DFT results

Within r2SCAN meta-GGA, rhombohedral Sb1 Sc2 Se1 [No. 166] is found to have a formation energy of -1.46 eV/atom.

tetragonal Ag2 La1 O4 [No. 88] was studied in GAM (remark: doubtful: it includes the strain energy of another functional's geometry), where its formation energy equals -1.00 eV/atom.

WPtSe4 [C2/m] was studied in rev-vdW-DF2, where its formation energy equals -0.21 eV/atom.

RuSi3O8 [Immm] was studied in SevenNet-l3i5 (machine-learned potential), where its formation energy equals -2.09 eV/atom.

Rb3SbF6 [R3] was studied in MS-PBEl (remark: doubtful: it includes the strain energy of another functional's geometry), where its formation energy equals -2.52 eV/atom.

Within RPA@r2SCAN, MgSn [Pm-3m] (remark: doubtful: it includes the strain energy of another functional's geometry) is found to have a formation energy of -0.07 eV/atom.

UPd4Al [F-43m] was studied in rVV10 (remark: doubtful: a missing or small moment may come from starting with too little spin, or none), where its formation energy equals -0.35 eV/atom.

Within r2SCAN meta-GGA, orthorhombic Ge1 Pb2 Te3 [No. 71] is found to have a formation energy of -0.31 eV/atom.